Task: estimate the MACE-MPA-0 (machine-learned potential) result for tetragonal MgCoAgIn in P-42m, no. 111.
Answer: enthalpy of formation 0.02 eV/atom